Computed values

With rev-vdW-DF2//r2SCAN+rVV10, we obtain for the etch step (*Si)2(*SiH)SiH + Br(g) → (*Si)2(*SiH)Si• + HBr(g) (Br• taking H) on silicon (100) surface in the 2×1 reconstruction with one hydrogen atom at each end of every dimer (cell area 1.18 nm²) (remark: r2SCAN+rVV10 missed its lab check on barriers; a barrierless path may exist; a lower path may exist; semilocal DFT tends to lower or remove radicals' barriers; the product is barely a minimum; the saddle may be that of another motion) a reverse activation energy relative to the adsorbed products of 0.00 eV and an effective activation energy Ea,eff (largest rise from any state to any subsequent state, desorption included) of 0.36 eV. With r2SCAN+rVV10, we obtain for the etch step (*Ge)GeF3 + HF(g) → *GeH + GeF4(g) (HF breaking the last Ge-Ge back bond; once the site has reacted with 2 F2) on F-Ge(110) surface with each top Ge atom singly terminated (cell area 1.36 nm²) (remark: this method missed its lab check on barriers; may include the relief of strain in an etched pit; other bonds change too) a reverse activation energy relative to the adsorbed products of 2.29 eV. Calculations on the reaction O-SiH(NMe2)2* + O3 → O-SiH(NMe2)(NMeCH2-OOOH)* (oxidant's insertion; following O-H* + SiH(NMe2)3 → O-SiH(NMe2)2* + HNMe2; the grafted Si is bonded to one O of the surface) on α-cristobalite SiO2(101) with 4.9 single silanols per nm² (1.63 nm² cell) with ωB97M-V//r2SCAN+rVV10 (remark: not checked against measurements; a higher saddle may lie on the way; one determinant describes ozone poorly; the saddle covers only a later part of the step; the saddle covers only part of the step; the saddle may be that of another motion) yield a reverse activation barrier Ea(rev) of 0.95 eV. With HISS, we obtain for an undercoordinated Si atom with one dangling bond and one bond each to Ge, O and Si in the vicinity of the interface of SiO₂ with strained Si₀.₅Ge₀.₅(001) lattice-matched to Si (0.7 Å into the Si0.5Ge0.5 from interface 2, total charge 0, reaction: Si-H + H′2 → Si-H′ + HH′) (remark: one path at one site in one model; the products have a lower arrangement; the same calculation in HSE06 missed its lab check) a backward barrier of 1.60 eV. Calculations on the etch step (*N)SiF3 + HCl(g) + H2O(g) → *NH + H2O(g) + SiClF3(g) (HCl breaking the last Si-N back bond, with H2O as the proton's relay; once the site has reacted with 2 HF; the site also has a dative bond) on β-Si₃N₄(0001) surface with 6.0 NH₂ and 6.0 NH groups per nm² (1.50 nm² supercell) with r2SCAN+rVV10 (remark: this method missed its lab check on barriers; a higher saddle may lie on the way; other bonds change too; the by-product is still bonded; the reference surface relaxed to a lower form; the saddle covers only a later part of the step; the saddle covers only part of the step) yield a reverse activation energy from the adsorbed products of 1.01 eV. With RPBE, we obtain for a near-interface Si dangling bond backbonded to 2 Si + 1 O, SiO₂ on Si(001), model 3 (0.7 Å into the Si from interface 2, total charge 0, reaction: Si-H + H′2 → Si-H′ + HH′) (remark: one path at one site in one model; the products have a lower arrangement; the same calculation in HSE06 missed its lab check) a backward barrier of 1.34 eV and an energy change of the reaction (products minus reactants) of -0.01 eV.